Simulation summary

Calculations on the etch step (*Ge)GeF3 + HF(g) + HF(g) → *GeH + GeF4(g) + HF(g) (HF breaking the last Ge-Ge back bond, with a second HF as the proton's relay; once the site has reacted with 2 HF) on (111) surface of germanium with every outermost atom terminated by a single hydrogen atom (1.25 nm² cell) with r2SCAN+rVV10 (remark: may include the relief of strain in an etched pit; other bonds change too; the product probably lies well above its usual form) yield an outward surface dipole change per cell from before to after the step, with any gas-phase product removed of 0.56 e Å.
With r2SCAN+rVV10, we obtain for the etch step (*O)2SiF2 + HCl(g) → (*O)SiClF2 + *OH (HCl breaking the Si-O back bond; once the site has reacted with 1 HF) on low quartz SiO$_2$(10$\bar{1}$0) with 7.6 vicinal silanols per square nanometre (1.31 nm² cell) a μ$_⊥$(products adsorbed) − μ$_⊥$(initial surface) per cell, positive toward the vacuum of -0.19 e Å.
Calculations on the etch step (*Ge)(*GeH)(*Si)Si(OH) + HF(g) + H2O(g) → (*Ge)(*Si)SiF(OH) + *GeH2 + H2O(g) (HF breaking the Si-Ge dimer bond, with H2O as the proton's relay) on slab of Si$_{0.5}$Ge$_{0.5}$(100) with OH and H bonded to the Si and Ge atoms of each dimer, respectively, on alternating sides of the row (at the Si that starts bonded to O at 1.66, Si at 2.36, Ge at 2.40 and Ge at 2.46 Å, whose 2.46 Å bond breaks, 1.22 nm² cell) with r2SCAN+rVV10 (remark: one random arrangement of the alloy) yield an outward surface dipole change per cell from before to after the step, with any gas-phase product removed of -0.07 e Å.